Calculated properties

RPBE predicts that Ta in Im-3m (in shear on (110) along [1-10], other stresses relaxed) has a true shear stress at a shear strain of 14% of 4.41 GPa and a true shear stress at a shear strain of 17.5% of 5.73 GPa.

r2SCAN meta-GGA predicts that an ordered substitutional alloy with Bi occupying 1/16 of the Si sites in elemental silicon in Fd-3m, No. 227 (charge-neutral Si$_{15}$Bi cell with F-43m symmetry, sheared on the (111) plane in the [11-2] direction, remaining stresses relaxed to zero) has a true shear stress at a shear strain of 42% of 7.65 GPa, a true shear stress at a shear strain of 44% of 7.75 GPa, a true shear stress at a shear strain of 45.5% of 7.71 GPa, a true shear stress at a shear strain of 46.4% of 7.60 GPa, a true shear stress at a shear strain of 47.2% of 7.35 GPa and a true shear stress at a shear strain of 49% of 6.97 GPa.

RPBE gives an ordered alloy with Sc on 1 of 6 Al sites in AlN in P63mc (wurtzite structure, neutral Al5ScN6 cell of symmetry P31m, in shear on (10-10) along [-12-10], other stresses relaxed) a true shear stress at a shear strain of 21% of 13.6 GPa, a true shear stress at a shear strain of 22.8% of 13.6 GPa, a true shear stress at a shear strain of 24.5% of 13.6 GPa, a true shear stress at a shear strain of 26.2% of 13.2 GPa and a true shear stress at a shear strain of 28% of 12.5 GPa.